Computed values

When an atomically thin sheet of S8 Sn2 Ti1 V1 [P2/m, No. 10] (2 layers) is calculated with DFT-r2SCAN (remark: doubtful: the cells may differ in a second way, such as a distortion that only some of them made, so their differences needn't come from the stated change), the work function Φ is 6.25 eV. We ran r2SCAN+D3(BJ)-ATM+SOC on an atomically thin sheet of Mo2 Re1 S5 Te1 [Cm, No. 8] (2 layers) (remark: doubtful) and found that its work function Φ is 4.73 eV. We ran DFT (LDA) on the (100) surface of Al2 Ca3 Si2 [Immm, No. 71] (10.2 Å film) and found that its work function Φ is 3.96 eV. When the (110) surface of CsCl-type LaTl [Pm-3m] (5.5 Å film) is calculated with r2SCAN+SOC, the work function Φ is 2.98 eV. We ran DFT-HSE06 on a (11-20) slab of Ni2 P2 Ta1 (about 15 Å thick (on the ordered crystal's own axes), with Pt for the outermost Ni) and found that its work function Φ is 5.00 eV. We ran DFT-HSE06 on the (010) surface of Ag3 Al2 Zn3 [C2/m, No. 12] (4.6 Å film) and found that its work function Φ is 4.33 eV. We ran HSE12 on the (11-20) surface of NbRuGe [P-6m2] (8.5 Å film) and found that its work function Φ is 4.44 eV. When the (100) surface of Au1 Ni2 Zn1 [Pmmn, No. 59] (6.4 Å film) is calculated with DFT-HSE06, the work function Φ is 4.82 eV. When the (010) surface of AgGe2As3 [Cc] (18.3 Å film) is calculated with DFT-PBEsol (remark: doubtful), the work function Φ is 4.69 eV. When the (110) surface of ordered In0.6Ga0.4Te [I4/mmm, No. 139] (12.1 Å film) is calculated with DFT (LDA), the work function Φ is 4.79 eV. We ran N12 on the (10-10) surface of Au5 Y3 [P-62m, No. 189] (18.9 Å film) and found that its work function Φ is 3.15 eV. When the (101) surface of Ca5PdAg4 [P4/mmm] (10.6 Å film) is calculated with optB88-vdW, the work function Φ is 3.29 eV. When the (100) surface of Al1 Ca6 Mg5 [Immm, No. 71] (8.2 Å film) is calculated with DFT-r2SCAN, the work function Φ is 3.19 eV. When the (100) surface of Ca2 Cu1 Pd2 [Immm, No. 71] (6.4 Å film) is calculated with HISS, the work function Φ is 3.27 eV. We ran HISS on the (100) surface of Ag2 In1 [Pnma, No. 62] (11.9 Å film) and found that its work function Φ is 4.31 eV. We ran DFT-PBEsol on the (100) surface of AlAsO4 [P21] (13.3 Å film) (remark: doubtful: a missing or small moment may come from starting with too little spin, or none) and found that its work function Φ is 7.46 eV. When sulfur-site chlorine in a sheet of Mo1 S1 Se1 (1 in 12) is calculated with DFT-PBEsol (remark: doubtful), the work function Φ is 4.28 eV. We ran DFT-PBEsol on the (001) surface of Ca8 Mg2 Rh1 [C2/m, No. 12] (13.4 Å film) and found that its work function Φ is 2.93 eV. We ran DFT-r2SCAN on the (110) surface of Mo4 Ta1 W2 [I4mm, No. 107] (4.5 Å film) and found that its work function Φ is 4.53 eV. We ran DFT-PBEsol on the (100) surface of Ag1 Au2 In1 [I-4m2, No. 119] (10.2 Å film) and found that its work function Φ is 4.55 eV. We ran DFT-PBEsol on the (11-20) surface of Au2 Sb1 Sn1 [R-3m, No. 166] (14.2 Å film) and found that its work function Φ is 4.59 eV. When a (001) film of HfVO4 (about 10 Å thick ({110} on the underlying tetragonal axes)) is calculated with DFT-PBEsol, the work function Φ is 6.94 eV. We ran N12 on the (11-20) surface of C3 Mo4 [R3m, No. 160] (7.5 Å film) and found that its work function Φ is 3.98 eV. When the (100) surface of In1 Ni3 [I4/mmm, No. 139] (7.5 Å film) is calculated with DFT-r2SCAN, the work function Φ is 4.63 eV. We ran DFT-r2SCAN on the (100) surface of Mg1 Rh2 Ta1 [I4/mmm, No. 139] (6.3 Å film) and found that its work function Φ is 4.43 eV. We ran DFT-PBEsol on the (11-20) surface of Cu1 Ga1 Sr2 [R3m, No. 160] (4.3 Å film) and found that its work function Φ is 2.85 eV. When the (001) surface of Fe1 Pt2 [I4/mmm, No. 139] (17.0 Å film) is calculated with HSE12s (remark: doubtful), the work function Φ is 5.22 eV. We ran DFT (LDA) on the (010) surface of N2 Ti1 V2 W1 [Imm2, No. 44] (8.4 Å film) and found that its work function Φ is 4.14 eV. When a (001) film of ZrWSi (about 8 Å thick (on the ordered crystal's own axes), with Hf for the outermost Zr) is calculated with vdW-DF-cx, the work function Φ is 4.12 eV. We ran DFT-PBEsol on the (10-10) surface of Ca3 In3 Pt2 [P-62m, No. 189] (19.1 Å film) and found that its work function Φ is 2.88 eV. We ran DFT-PBEsol on a (001) film of CaRhSn2 (about 15 Å thick, with Ga for the outermost Sn) and found that its work function Φ is 4.05 eV. When the (100) surface of S5 Sc5 Si1 [C2/m, No. 12] (16.5 Å film) is calculated with r2SCAN+D3(BJ), the work function Φ is 3.66 eV.